compound & space group & system & method & remark & substitution energy [eV] \\
\hline
orthorhombic Ba2Au4Sn3Sb & C222, #21 & K atom occupying a Ba lattice site (K_{Ba}), 1 in 6 & SG4 & doubtful: it includes the strain energy of another functional's geometry & 1.85 \\
orthorhombic BeZn4Se3Te2 & Imm2, #44 & Al atom occupying a Zn lattice site (Al_{Zn}) (site 2 of 4), 1 in 12 & r2SCAN+D3(BJ) & - & 1.56 \\
tetragonal BeZnGe2N4 & I-4, #82 & Sn atom occupying a Ge lattice site (Sn_{Ge}) (site 2 of 2), 1 in 10 & PBEsol & - & 1.13 \\
NaBiZr2O6 & R3 & Sb substituting for Bi, 1 in 4 & r2SCAN+rVV10 & - & 0.24 \\
B-Ta2O5 & C2/c & Cu substituting for Ta, 1 in 12 & HSE06 & doubtful: it includes the strain energy of another functional's geometry & 14.82 \\
trigonal ZrSiC2 & P3m1, #156 & Ta atom occupying a Zr lattice site (Ta_{Zr}), 1 in 9 & LDA & doubtful: it includes the strain energy of another functional's geometry & 0.38 \\
monoclinic TiTa2C2 & C2/c, #15 & B atom occupying a C lattice site (B_{C}), 1 in 12 & PBEsol & - & 0.83 \\
orthorhombic NbMo2ReS8 & Pmm2, #25 & Se atom occupying a S lattice site (Se_{S}) (next to 1 Mo and 2 Re), 1 in 16 & MS-PBEl & doubtful: it includes the strain energy of another functional's geometry & 0.12 \\
KLaSiS4 & P21 & Ca substituting for K, 1 in 4 & r2SCAN+rVV10 & doubtful: it includes the strain energy of another functional's geometry & 0.62 \\
orthorhombic Ti2TaMoAl8 & Pmm2, #25 & Hg atom occupying an Al lattice site (Hg_{Al}) (site 3 of 8), 1 in 16 & HSE06 & doubtful: it includes the strain energy of another functional's geometry & 1.39 \\
TiPtSe4 & - & Nb atom occupying a Ti lattice site (Nb_{Ti}) in a sheet, 1 in 6 & vdW-DF3-opt1 & doubtful: it includes the strain energy of another functional's geometry & 1.28 \\
orthorhombic AuAg5In2 & Pbam, #55 & Cu atom occupying an Ag lattice site (Cu_{Ag}) (site 3 of 3), 1 in 20 & PBEsol & - & 0.31 \\
2H-TaSe2 & P63/mmc, #194 & La atom occupying a Ta lattice site (La_{Ta}), 1 in 8 & r2SCAN+D3(BJ) & - & -0.04 \\
orthorhombic Mg2ZnSn5O8 & Pmm2, #25 & In atom occupying a Mg lattice site (In_{Mg}) (site 2 of 2), 1 in 4 & r2SCAN+rVV10 & - & 2.57 \\
trigonal Ti3NbAl2C2 & P3m1, #156 & Zr atom occupying a Nb lattice site (Zr_{Nb}), 1 in 4 & r2SCAN & - & 0.16 \\
D019 MoCo3 & - & Ge atom occupying a Co lattice site (Ge_{Co}), 1 in 18 & LDA & doubtful: it includes the strain energy of another functional's geometry & 0.13 \\
SnB2TiO6 & R-3 & Ta substituting for Ti, 1 in 4 & HSE06 & doubtful: it includes the strain energy of another functional's geometry & 1.23 \\
Be2H4BNO3F2 & R3 & Ge substituting for B, 1 in 4 & r2SCAN-L & doubtful: it includes the strain energy of another functional's geometry & 4.35 \\
hexagonal CaYPd4In2 & P-6m2, #187 & W atom occupying a Ca lattice site (W_{Ca}), 1 in 4 & r2SCAN+rVV10 & - & 3.91 \\
Ca4BiTe2Br & I4/mmm & P substituting for Bi, 1 in 5 & SevenNet-0 (machine-learned potential) & - & -0.98 \\
hexagonal V5BGe3 & P63/mcm, #193 & Ti atom occupying a vanadium lattice site (Ti_{V}) (8-fold site), 1 in 20 & PBEsol & - & -0.39 \\
orthorhombic ZrNbO4F & P2221, #17 & Cl atom occupying an O lattice site (Cl_{O}) (next to 1 Nb), 1 in 16 & r2SCAN+D3(BJ)-ATM & - & 2.58 \\
hexagonal Mg6ZnAl & P-6m2, #187 & Ge atom occupying an Al lattice site (Ge_{Al}), 1 in 6 & HSE06 & doubtful: it includes the strain energy of another functional's geometry & -0.27 \\
Sr4PdZn3 & Pmm2 & Al substituting for Zn (site 3 of 3), 1 in 12 & HSE06 & doubtful: it includes the strain energy of another functional's geometry & 0.05 \\